DFT results

Formula & Space group & Case & Method & Remark & Result & lab value \\
\hline
t-hafnium oxide & - & [001]–[100] shear strain: +4.5% & TASK & - & calculated electronic band gap 6.03 eV & unstrained HfO2 (phase not stated): band gap 5.68 eV (approximate value) \\
NiPd & P-6m2, #187 & - & EAM (force field) & without LO-TO splitting & highest Γ-point phonon frequency 248 1/cm & - \\
SnSiO4 & P2 & -2% uniaxial strain along [010] & PBEsol & - & elastic strain energy 0.795 meV/atom; uniaxial stress (+ tensile, − compressive) -0.622 GPa & - \\
silicon diselenide & Ibam, #72 & -1.2% strain applied along the [001] axis & r²SCAN+D3(BJ) & - & electron band mass 0.68 mₑ & - \\
molybdenum disulfide & - & freestanding sheet, ε_biax = +2.4% in plane & PBEsol & - & lowest optical phonon frequency at Γ (imaginary shown as negative) 278.8 1/cm & - \\
PbIrPAs & P3m1 & +2% biaxial strain in the (0001) plane & LDA & - & DOS near EF (about ±0.2 eV) 0.441 states/eV per atom; average Fermi velocity 6.049 10⁵ m/s & - \\
MnCoNi & P3m1, #156 & -1.5% equibiaxial strain in (0001) & r2SCAN & doubtful & magnetization M 1.56 μB/atom & - \\
InGaMgO4 & R3m, #160 & +1% strain applied along the [0001] axis & PBE & doubtful & harmonic mean of the directional hole effective masses 2.904 mₑ & - \\